At the DFT-r2SCAN level, monoclinic RhPt2Ga8 (space group C2/m, no. 12) shows an electrons per atom (filled shells, Ga 4p) of 2.0 and a band centre from the Fermi level (filled shells, Ga 4p) of -4.21 eV. According to DFT-r2SCAN, Zr3Pt2Ga4 (space group C2/m) has an electrons per atom (filled shells, Zr 4d) of 3.1, a band centre from the Fermi level (filled shells, Zr 4d) of -2.55 eV, an electrons per atom (filled shells, Pt 5d) of 8.8, a band centre from the Fermi level (filled shells, Pt 5d) of -4.21 eV, an electrons per atom (filled shells, Ga 4s) of 1.1 and a band centre from the Fermi level (filled shells, Ga 4s) of -7.38 eV. According to DFT-r2SCAN, Pd2Pt3Cu2 (space group C2/m) has an electrons per atom (filled shells, Pd 4d) of 9.3, a band centre from the Fermi level (filled shells, Pd 4d) of -2.62 eV, an electrons per atom (filled shells, Pt 5d) of 9.0, a band centre from the Fermi level (filled shells, Pt 5d) of -3.33 eV, an electrons per atom (filled shells, Cu 3d) of 9.8 and a band centre from the Fermi level (filled shells, Cu 3d) of -2.18 eV. According to r2SCAN+rVV10, trigonal Rb3Ag2CeCl9 (space group P-3m1, no. 164) has an electrons per atom (filled shells, Rb 4p) of 6.0, a band centre from the valence band top (filled shells, Rb 4p) of -10.46 eV, an electrons per atom (filled shells, Ag 4d) of 9.8, a band centre from the valence band top (filled shells, Ag 4d) of -2.45 eV, an electrons per atom (filled shells, Ce 5d) of 2.0 and an electrons per atom (filled shells, Ce 4f) of 1.0.